First-principles data

Q: What does r2SCAN + Landauer transport give for the fcc Cu(111) / melt-quenched TiN (≈ 10 Å) / fcc Cu(111) trilayer (mean of 3 small samples, listed from the bottom up, close-packed rows parallel, the two leads aligned) (remark: this method missed its lab check on sharp joins of pure metals; a learned potential made the glass)?
A: The resistance–area product (RA) is 4.40 fΩ m².

Task: estimate the r2SCAN result for a cobalt interstitial defect (Co_i) in zincblende Si0.5Ge0.5 (an ordered alloy, in its lowest form at each charge) (remark: not checked against measurements).
Answer: diagonal component of the isotropic elastic dipole tensor, P11 = P22 = P33 (charge state +1, EF at VBM, positive for lattice expansion) 2.5 eV

Q: What does RPBE on r2SCAN geometries give for dissolved Na in TiAl3 (I4/mmm) (rich limits set by the pure elements or spontaneous vacancies, ignoring other compounds) (remark: the same calculation in r2SCAN missed its lab check; this route is in doubt)?
A: The Ti-rich equilibrium activation enthalpy of diffusion via V_Al, with its most stable site as the zero of energy is 2.71 eV and the equilibrium Ea for Al-vacancy-assisted diffusion from the ground-state site, Al-rich is 4.49 eV.

Task: estimate the HSE06-D3//r2SCAN+rVV10 result for Rh(acac)3 adsorbed on hydroxylated α-Al2O3(0001), with 15.3 bridging OH per nm² (coverage 0.73 per nm², intact) (remark: not checked against measurements).
Answer: ΔE_ads (negative means binding) -1.05 eV

Task: estimate the r2SCAN+rVV10 result for Rh_4 cluster on the clean Ti-terminated TiN(111) surface (lowest form found, unreacted with the surface) (remark: this method missed its lab check; a larger cell may hold a lower, longer shape; the program warned about an electronic state; the slab's magnetism may be an artefact).
Answer: per-atom dissociation energy of the supported cluster into isolated adatoms 0.21 eV and energy to remove one atom from the cluster as an isolated adatom 0.34 eV

Q: What does HSE06 give for Se-substitutional N in freestanding ML 1T-HfSe2 (remark: a carrier spreads over the cell; such sites, shapes and spins missed their lab check)?
A: The spin magnetic moment per supercell, charge state 0 is 1 μ_B, the distance from N to the nearest Hf atom, charge state q = 0 is 2.04 Å and the Bader charge on N (q = 0) is -1.67 e.

Q: What does harmonic transition-state theory on rev-vdW-DF2 give for the reaction CNH* → CN* + H* on Rh(111) (remark: this method missed its lab check on barriers)?
A: The log10 of the forward rate constant in s⁻¹ at 200 °C is 3.4, the log10 of the forward rate constant in s⁻¹ at 300 °C is 5.1, the log10 of the forward rate constant in s⁻¹ at 400 °C is 6.3 and the log10 of the reverse reaction rate per site in s⁻¹ at unit coverages and 300 °C is 6.6.

Task: estimate the transition-state theory on HSE06-D3(BJ)//r2SCAN+rVV10 result for the reaction N-H* + MoO2Br2 → N-MoOBr2(OH)* on a-Si3N4 slab terminated by NH2 (4.3 nm⁻²) and NH (4.3 nm⁻²) (1.16 nm² cell, gas at 10 Pa) (remark: r2SCAN+rVV10 missed its lab check on sticking probabilities; a lower path may exist; its edge-sharing tetrahedra may be unusually reactive; one patch of a glass that a learned potential made; the slab has a lower form; with estimated vibrations).
Answer: log k (base 10, k in s⁻¹) for the surface reaction from the adsorbed state at 250 °C 5.5

Task: estimate the HSE06 result for a nickel substitutional on gallium (NiGa) in GaN (net spin 3 μB at charge 0 and 2 μB at charge -1) (remark: such values missed their lab check).
Answer: luminescence band width at 0 K for capture of an electron by the defect with charge 0 0.45 eV and emission bandwidth at 0 K for hole capture by a center of charge -1 0.43 eV

Q: What does harmonic transition-state theory on RPBE//rev-vdW-DF2 give for HF* dissociation into F* and H* on CO-covered Ru(0001) (CO coverage 3.9 nm⁻²) (1.02 nm² cell)?
A: The log10 of the reverse reaction rate per site in s⁻¹ at unit coverages and 300 °C is 4.7.

Q: What does r2SCAN+rVV10//rev-vdW-DF2 give for the reaction Si2Cl6* → 2 SiCl3* on Si-terminated Mo5Si3(110) (remark: not checked against measurements)?
A: The reaction energy for separately adsorbed reactants and products is -1.78 eV.

Task: estimate the ωB97M-V/SMD//B3LYP-D4 result for the aqueous reaction HCl + Sn(OH)2(CH3)(OSn(OH)2(CH3)) → SnCl(OH)2(CH3) + Sn(OH)3(CH3) (undissociated molecules at 1 mol/L in pure water, no explicit solvent) (remark: checked against only a few measurements).
Answer: ΔrG(25 °C) -75.0 kJ mol⁻¹ and ΔE_rxn (electronic) -53.9 kJ mol⁻¹